Simulation summary

With GFN1-xTB (tight binding), we obtain for cubic Ag (Fm-3m, cubic) a bulk modulus K of 112 GPa. When it is measured, the bulk modulus is 102 GPa (cubic, 298 K, adiabatic). Calculations on Pb2SnTiO6 (P4mm) with GGA-PBEsol yield a bulk modulus K of 121 GPa. Calculations on tetragonal strontium vanadium phosphide (SrVP2) (I4/mmm, tetragonal) with GGA-PBEsol yield a bulk modulus K of 84 GPa. With GGA-PBE, we obtain for rock-salt ScP (Fm-3m) a bulk modulus K of 98 GPa. With PET-OMat-S (machine-learned potential), we obtain for monoclinic tungsten niobium silicide (W2NbSi6) (C2/m, monoclinic) a bulk modulus K of 198 GPa. With DFT-LDA, we obtain for δ-HfN a bulk modulus K of 310 GPa. Experiment gives it a bulk modulus of 306 GPa (rock salt). Calculations on monoclinic GeSi7 (Pm, monoclinic) with PET-OMat-S (machine-learned potential) yield a bulk modulus K of 82 GPa. With PET-MAD-S 1.6 (machine-learned potential), we obtain for orthorhombic Al5P2As2Sb (Imm2, orthorhombic) a bulk modulus K of 68 GPa. Calculations on rhombohedral lead ruthenium titanium oxide (PbRu2TiO6) (R3, rhombohedral) with CHGNet 0.3.0 (machine-learned potential) yield a bulk modulus K of 142 GPa. Calculations on Mg4STe3 (P-4m2) with PET-MAD-S 1.6 (machine-learned potential) yield a bulk modulus K of 39 GPa. Calculations on wurtzite MgTe (P63mc, hexagonal) with PET-OMat-S (machine-learned potential) yield a bulk modulus K of 33 GPa. Calculations on rhombohedral scandium indium oxide (ScInO3) (R32, rhombohedral) with SevenNet-0 (machine-learned potential) yield a bulk modulus K of 159 GPa. With DFT-LDA, we obtain for hexagonal strontium silver arsenide (SrAgAs) (P63/mmc, hexagonal) a bulk modulus K of 63 GPa. Calculations on K6InAuS4 (R-3) with PET-OMat-S (machine-learned potential) yield a bulk modulus K of 15 GPa. Calculations on AuCu3-type YIn3 (Pm-3m) with PET-OMAD-S (machine-learned potential) yield a bulk modulus K of 60 GPa. With SevenNet-0 (machine-learned potential), we obtain for TaNbN2 (P-62m) a bulk modulus K of 327 GPa. With GGA-PBEsol, we obtain for cubic titanium nitride (TiN) (Fm-3m, cubic) (using the HfN cell parameters) a bulk modulus K of 108 GPa. Experimentally, unstrained TiN (cubic, Fm-3m) has a bulk modulus of 325 GPa. With PET-OMat-S (machine-learned potential), we obtain for tetragonal MnFePdNi5 intermetallic (P4/mmm, tetragonal) a bulk modulus K of 134 GPa. Calculations on orthorhombic InGaPSb (Pmm2, orthorhombic) with GGA-PBEsol yield a bulk modulus K of 58 GPa. With DFT-LDA, we obtain for tetragonal Bi2O2Se (I4/mmm, tetragonal) a bulk modulus K of 94 GPa. With GFN1-xTB (tight binding), we obtain for orthorhombic Al4PAs3 (Amm2, orthorhombic) a bulk modulus K of 69 GPa. Calculations on tetragonal MnFe3Pd2Co2 intermetallic (P4mm, tetragonal) with PET-OMat-S (machine-learned potential) yield a bulk modulus K of 163 GPa. With MACE-MPA-0 (machine-learned potential), we obtain for trigonal mercury manganese sulfide (HgMnS2) (P3m1, trigonal) (remark: not the ground state) a bulk modulus K of 47 GPa. Calculations on monoclinic HfSnSi2O8 (Pm, monoclinic) with MACE-MPA-0 (machine-learned potential) yield a bulk modulus K of 223 GPa.